| compound | case | method | remark | result |
|---|---|---|---|---|
| (110) face of bare molybdenum | ordered monolayer of the carboxylic acid C13H26O2 (R-COOH → RCOO* + ½ H2, R = dodecyl) | BEEF-vdW on rev-vdW-DF2 geometries | not checked against measurements; a small difference, which magnifies errors; at one density or more, a carboxylate has bent over, and binds through its carbon too | reaction energy per added molecule (on going from 3.58 to 4.09 per nm², negative if favourable) -1.1 eV; reaction energy per added molecule (on going from 4.09 to 4.77 per nm², negative if favourable) -2.6 eV |
| bare Ru(0001) | inhibitor layer of 1-hexene (bound by BuCHCH2 → C6H11* + ½ H2), 1.57 nm² cell | RPBE//r2SCAN+rVV10 | r2SCAN+rVV10 missed its lab check on layers' densities and losses | reaction energy per added molecule (from 0 to 0.6 per nm²) 0.03 eV; reaction energy per added molecule (from 0.6 to 1.3 per nm²) 0.13 eV; reaction energy per added molecule (from 1.3 to 1.9 per nm²) 0.14 eV; reaction energy per added molecule (from 1.9 to 2.5 per nm²) 0.29 eV; reaction energy per added molecule (from 2.5 to 3.2 per nm²) 0.29 eV; reaction energy per added molecule (from 3.2 to 3.8 per nm²) 0.85 eV |
| amorphous Al2O3 with 7.2 OH per nm² | inhibitor layer of 1,2,4-triazole (bound by triazole + OH* → C2H2N3* + H2O), 1.11 nm² cell | HSE06-D3(BJ)//r2SCAN+rVV10 | r2SCAN+rVV10 missed its lab check on layers' densities and losses; another form might fill its gaps; one patch of a glass that a learned potential made; sensitive to the site; some protons have moved; the slab has a lower form | reaction energy per added molecule (from 1.8 to 2.7 per nm²) -0.43 eV; reaction energy per added molecule (from 2.7 to 3.6 per nm²) 0.07 eV |
| bare monoclinic HfO2(-111) | ordered monolayer of the thiol C11H24OS (R-SH → RS* + H*, R = 11-hydroxyundecyl, H* on a surface anion) | BEEF-vdW on rev-vdW-DF2 geometries | not checked against measurements; a small difference, which magnifies errors; at one density or more, protons moved, so the layer isn't quite the equation's product | reaction energy per added molecule (on going from 2.29 to 4.58 per nm², negative if favourable) -0.8 eV |
| amorphous Si3N4 surface with 4.3 NH2 nm⁻² and 4.3 NH nm⁻² | inhibitor layer of 2,2,6,6-tetramethyl-3,5-heptanedione (enol) (bound by Hthd + NH2* → C11H19O2* + NH3), surface cell area 1.16 nm² | optB88-vdW//r2SCAN+rVV10 | r2SCAN+rVV10 missed its lab check on layers' densities and losses; one patch of a glass that a learned potential made; the slab has a lower form; this layer may not form | reaction energy per added molecule (from 0 to 0.9 per nm²) -0.69 eV; reaction energy per added molecule (from 0.9 to 1.7 per nm²) -0.84 eV; reaction energy per added molecule (from 1.7 to 2.6 per nm²) 3.36 eV |
| bare copper(111) | inhibitor layer of butylphosphonic acid (bound by BuPO3H2 → PC4H10O3* + ½ H2), surface cell area 1.48 nm² | rev-vdW-DF2//r2SCAN+rVV10 | r2SCAN+rVV10 missed its lab check on layers' densities and losses | reaction energy per added molecule (from 4 to 4.7 per nm²) -1.62 eV; reaction energy per added molecule (from 4.7 to 5.4 per nm²) -0.18 eV; reaction energy per added molecule (from 5.4 to 6.1 per nm²) 1.02 eV |
| Si(100)-(2×1) surface with one OH and one H per dimer and all OH groups aligned on one side of the row | inhibitor layer of aniline (bound by aniline → C6H6N* + H*, opening a bond of the surface), surface cell area 1.18 nm² | HSE06-D3(BJ)//r2SCAN+rVV10 | r2SCAN+rVV10 missed its lab check on layers' densities and losses; this layer may not form | reaction energy per added molecule (from 0 to 0.8 per nm²) -0.83 eV; reaction energy per added molecule (from 0.8 to 1.7 per nm²) -1.02 eV; reaction energy per added molecule (from 1.7 to 2.5 per nm²) -0.70 eV; reaction energy per added molecule (from 2.5 to 3.4 per nm²) 0.42 eV |
| bare rutile TiO2(110) | ordered monolayer of the phosphonic acid C8H19O3P (R-PO(OH)2 → RPO3H* + H*, R = octyl, H* on a surface anion) | rev-vdW-DF2 | not checked against measurements; sensitive to the slab's thickness; a small difference, which magnifies errors; at one density or more, protons moved, so the layer isn't quite the equation's product | reaction energy per added molecule (on going from 2.61 to 3.49 per nm², negative if favourable) -2.3 eV |
| clean (100)-oriented TiN surface | inhibitor layer of butanethiol (bound by BuSH → C4H9S* + ½ H2), surface cell area 1.78 nm² | RPBE//r2SCAN+rVV10 | r2SCAN+rVV10 missed its lab check on layers' densities and losses | reaction energy per added molecule (from 0 to 0.6 per nm²) -0.22 eV; reaction energy per added molecule (from 0.6 to 1.1 per nm²) -0.30 eV; reaction energy per added molecule (from 1.1 to 1.7 per nm²) -0.09 eV; reaction energy per added molecule (from 1.7 to 2.2 per nm²) -0.28 eV; reaction energy per added molecule (from 2.2 to 3.4 per nm²) -0.22 eV; reaction energy per added molecule (from 3.4 to 3.9 per nm²) 0.28 eV |
| a-SiO2 with an OH site density of 4.1 sites/nm² | inhibitor layer of butylamine (bound by BuNH2 + OH* → C4H10N* + H2O), surface cell area 1.45 nm² | HSE06-D3(BJ)//r2SCAN+rVV10 | r2SCAN+rVV10 missed its lab check on layers' densities and losses; one patch of a glass that a learned potential made; the slab has a lower form; this layer may not form | reaction energy per added molecule (from 0 to 0.7 per nm²) -0.09 eV; reaction energy per added molecule (from 0.7 to 1.4 per nm²) 0.11 eV; reaction energy per added molecule (from 1.4 to 2.1 per nm²) 0.13 eV; reaction energy per added molecule (from 2.1 to 2.8 per nm²) 0.09 eV |
| bare tungsten(110) | inhibitor layer of 1,2,4-triazole (bound by triazole → C2H3N3*), surface cell area 1.48 nm² | RPBE//r2SCAN+rVV10 | r2SCAN+rVV10 missed its lab check on layers' densities and losses; sensitive to the site | reaction energy per added molecule (from 0 to 0.7 per nm²) -3.46 eV; reaction energy per added molecule (from 0.7 to 1.3 per nm²) -3.07 eV; reaction energy per added molecule (from 1.3 to 2 per nm²) -2.83 eV; reaction energy per added molecule (from 2 to 2.7 per nm²) -2.26 eV; reaction energy per added molecule (from 2.7 to 3.4 per nm²) -1.06 eV |
| amorphous MoO3 with 4.1 OH per nm² (a model of molybdenum's native oxide) | inhibitor layer of ethanol (bound by EtOH + OH* → C2H5O* + H2O), 1.46 nm² cell | rev-vdW-DF2//r2SCAN+rVV10 | r2SCAN+rVV10 missed its lab check on layers' densities and losses; one patch of a glass that a learned potential made | reaction energy per added molecule (from 0 to 0.7 per nm²) -0.35 eV; reaction energy per added molecule (from 0.7 to 1.4 per nm²) -0.14 eV; reaction energy per added molecule (from 1.4 to 2 per nm²) -0.03 eV; reaction energy per added molecule (from 2 to 2.7 per nm²) -0.01 eV; reaction energy per added molecule (from 2.7 to 3.4 per nm²) -0.10 eV; reaction energy per added molecule (from 3.4 to 4.1 per nm²) 0.42 eV |
| (0001) face of bare cobalt | ordered monolayer of the sulfonic acid C12H26O3S (R-SO3H → RSO3* + ½ H2, R = dodecyl) | r2SCAN+rVV10 on rev-vdW-DF2 geometries | not checked against measurements; a small difference, which magnifies errors | reaction energy per added molecule (on going from 3.17 to 3.81 per nm², negative if favourable) -2.9 eV; reaction energy per added molecule (on going from 3.81 to 4.76 per nm², negative if favourable) -2.4 eV |
| adsorbate-free monoclinic WO3(001) surface | ordered monolayer of the thiol C10H5F17S (R-SH → RS* + H*, R = 1H,1H,2H,2H-perfluorodecyl, H* on a surface anion) | optB88-vdW on rev-vdW-DF2 geometries | not checked against measurements; a small difference, which magnifies errors; at one density or more, protons moved, so the layer isn't quite the equation's product | reaction energy per added molecule (on going from 1.84 to 3.69 per nm², negative if favourable) -2.2 eV |
| bare monoclinic ZrO2(-111) | ordered monolayer of the carboxylic acid C13H26O2 (R-COOH → RCOO* + H*, R = dodecyl, H* on a surface anion) | rev-vdW-DF2 | not checked against measurements; a small difference, which magnifies errors | reaction energy per added molecule (on going from 2.25 to 4.51 per nm², negative if favourable) -2.5 eV |